| Formula | Theory | Remark | Result |
|---|---|---|---|
| SrBi₂Ta₂O₉(100)/tetragonal HfO₂(001) | r2SCAN+rVV10 | - | work of separation (WoS) 2.10 J/m^2; shortest interatomic distance across the interface 2.07 angstrom; interfacial dipole energy -0.01 eV |
| Nb on top of InAlP₂(001) | r2SCAN | - | interfacial energy σ -0.27 J/m^2 |
| HoTe(100)/Nb₅N₆(0001) | r2SCAN+rVV10 | - | work of separation (WoS) 1.28 J/m^2; shortest interatomic distance across the interface 2.77 angstrom; contact potential -0.39 eV |
| interface between Cr(110) and SnO₂(110) | r2SCAN+rVV10 with HSE06 band edges | - | φ_Bn -0.38 eV |
| bilayer with CdPSe₃ on top of In2Se3-oct | r2SCAN+rVV10 | - | interfacial binding energy (E_b) 12.33 meV Å⁻²; interlayer spacing 3.522 angstrom; interface dipole potential step -0.09 eV |
| interface between In(101) and Ta₂B(101) | r2SCAN+rVV10 | - | interfacial cleavage energy 2.86 J/m^2; W_ad (capped at 2γ_metal) 1.03 J/m^2; wetting angle θ 0 deg; interfacial separation 1.85 angstrom |
| CuInO₂(01-12) on top of ZnPdF₆(12-32) | r2SCAN+rVV10 with HSE06 band edges | - | VBM of CuInO₂ relative to ZnPdF₆ 2.36 eV; CBM of CuInO₂ relative to ZnPdF₆ 0.14 eV |
| CoAl on top of AlP(001) | r2SCAN | - | interfacial energy σ 1.46 J/m^2 |
| interface between Pd(111) and HfSiO₄(101) | r2SCAN+rVV10 | - | interfacial separation 2.28 angstrom |
| GaS on SnSb2Te4 | HSE06 with r2SCAN's spin-orbit shift | - | computed band gap of SnSb₂Te₄ 0.585 eV; computed band gap of GaS 3.297 eV |
| amorphous Zr₀.₇La₀.₃O₁.₈₅/ML MoS₂ | r2SCAN with hybrid band edges | a learned potential made the glass; this method failed its lab check | conduction band offset (CBO, barrier for electrons) 2.478 eV; valence band offset (VBO, barrier for holes) 1.16 eV |
| crystalline Zr₃ScC₄ on an amorphous HfO₂ substrate | r2SCAN | a learned potential made the glass | metal work function after separation from the dielectric 4.451 eV; unrelaxed work of separation 3.505 J/m^2 |